{"formula": "gaseous GeMe(NH2)2⁻", "case": "singlet, anion of: diamido(methyl)germanium", "xc": "ωB97X-D3(BJ)", "zero-point vibrational energy (ZPVE) [eV]": 2.335}
{"formula": "the reaction Ru(PhEt)(chd)* + O* → Ru(cyclo[C(CHCH3)CHCHCHCHCH])(chd)* + OH* on Ru(0001) precovered with 7.5 O per nm²", "case": "1.59 nm² cell, PhEt: ethylbenzene, chd: 1,3-cyclohexadiene", "xc": "r2SCAN+rVV10//rev-vdW-DF2", "remark": "the same calculation in rev-vdW-DF2 missed its lab check on clean surfaces' barriers; the clean surface's cell may differ in width", "transition-state energy relative to that on the clean surface, both referenced to the gas phase [eV]": 1.62}